Calculated properties

beta-Si3N4 [P63/m], S on N's site, 2c (on the threefold axis) N site, charge +1, no free-carrier scattering, 1e20 defects/cm³, averaged over directions; PBEsol (partly with r2SCAN force constants) + T-matrix and Boltzmann transport (remark: the same calculation in r2SCAN missed its lab check on dopants that give free carriers; this method makes the pure crystal's conductivity far too high); phonon thermal conductivity at 300 K with the defect's mass mismatch but unchanged force constants 136 W/m·K
amorphous indium gallium oxide with an atomic In:Ga ratio of 3:1, O atom (bonded to 2 In and 1 Ga; 3.00 Å from the defect) at an O vacancy holding one H (charge -1; as H on metal; the missing O was bonded to 4 In; nearest metals Ga at 1.6 Å, In at 2.2 Å, In at 2.3 Å, In at 2.6 Å and In at 3.7 Å); r2SCAN (remark: such values missed their lab check; a learned potential made the glass; it may ionize in a larger cell; metals trap two of the electrons, and in HSE06 such forms are almost never as stable as charge +1); C_Q(¹⁷O) 3.90 MHz; electric-field-gradient (EFG) asymmetry η 0.40
an isolated pair of neutral Mn and Pd atoms, lowest electronic state found, relative to the separate atoms; scalar-relativistic CCSD(T) (remark: not checked against measurements; less sure, as one determinant describes the pair poorly); pair interaction energy at an interatomic distance of 1.6 Å 6.551 eV
HI adsorbed on Si-terminated NiSi2(111); optB88-vdW//rev-vdW-DF2 (remark: the same calculation in rev-vdW-DF2 missed its lab check on binding energies; some starts fell apart, so it may be short-lived); ΔG_ads (harmonic approximation, 200 °C, 10 Pa) 0.72 eV; ΔG_ads (harmonic approximation, 300 °C, 10 Pa) 0.93 eV; ΔG_ads (harmonic approximation, 400 °C, 10 Pa) 1.13 eV
amorphous In-Ga-Zn-O (In:Ga:Zn = 5:1:3), O atom (bonded to 3 In and 1 Zn; 3.22 Å from the defect) at interstitial H (charge +1; as a hydroxyl; nearest metals Zn at 2.3 Å, In at 2.6 Å, In at 2.7 Å, In at 2.8 Å and In at 2.9 Å); LAK on r2SCAN geometries (remark: such values missed their lab check; a learned potential made the glass); C_Q(¹⁷O) 2.94 MHz
Cd [P63/mmc], coherent twin boundary on (10-12), after sliding sideways from the ideal structure; r2SCAN (remark: rough); normal displacement across the fault (positive for expansion) 0.12 Å
bare W(110) surface, reaction Hf(NMe2)4 → Hf(NMe2)3* + NMe2* (Hf(NMe2)4 = tetrakis(dimethylamido)hafnium) at a full inhibitor layer of isopropanol (bound by iPrOH → C3H7O* + ½ H2; 4.0 per nm²), less one molecule per cell,, 1.48 nm² periodic slab model; optB88-vdW//r2SCAN+rVV10 (remark: not checked against measurements; the inhibitors move aside, over an unknown barrier); transition-state level, with the zero of energy at the separated reactants 0.92 eV; activation energy from the adsorbed state 1.79 eV; shift of the transition-state energy by the inhibitor, inhibited less uninhibited surface, each at its best site 3.88 eV
one adsorbed Rh atom at an A-type step (square microfacet) of Rh(111) with an alternating Rh–Al step edge; transition-state theory on r2SCAN+rVV10 with PBEsol's prefactor (remark: this method missed its lab check on barriers; the slab's magnetism may be an artefact; the added element's arrangement is assumed; only a scale, as the barrier is under 3 kT); rate constant k(400 °C) per path for terrace hops 1.9e+11 s⁻¹